{"formula": "ordered InSe0.5S0.5", "case": "As on the Se site (As_Se) in a sheet, 1 in 8", "xc": "HSE", "electron affinity [eV]": 5.44}
{"formula": "Al3BiAsSb", "sg": "P3m1", "case": "(11-20) surface, 4.3 Å film", "xc": "DFT-LDA", "electron affinity [eV]": 3.85}
{"formula": "ordered In0.5Al0.5P0.5As0.5 (11-20) surface", "sg": "R3m, no. 160", "case": "10.3 Å film", "xc": "r²SCAN", "electron affinity [eV]": 4.22}
{"formula": "ordered K0.5Na0.5H (110) surface", "sg": "P4/mmm, no. 123", "case": "7.7 Å film", "xc": "DFT-LDA", "electron affinity [eV]": 1.46}